First-principles data

## SiHCH₃* fragmentation step giving CH₃* + SiH* on a Ti₅Si₃(0001) slab with an Si/Ti mixed termination
rev-vdW-DF2 results
remark: the program warned about an electronic state; the barrier may be too low, as DFT didn't follow the whole path
C-Si separation at the saddle point for the dissociating bond: 3.60 Å
absolute value of the transition-state imaginary frequency, frozen slab: 15 cm⁻¹
net Bader charge of the adsorbate at the transition state: -1.12 e
zero-point energy correction to the forward activation energy: -0.09 eV

## reaction SiH3CH3* → CH3* + SiH3* on Ru/Si-terminated CsCl-type RuSi(110) precovered with 7.2 Cl per nm², lateral cell area: 0.97 nm²
rev-vdW-DF2 results
remark: the barrier may be too high, as the path starts above the reactants' lowest state; the surface itself rearranges; the layer rearranges into a higher form than its reference, and a lower one may exist
C-Si separation at the saddle point for the dissociating bond: 2.45 Å
absolute value of the transition-state imaginary frequency, frozen slab: 50 cm⁻¹
net Bader charge of the adsorbate at the transition state: 0.05 e
zero-point energy correction to the forward activation energy: -0.07 eV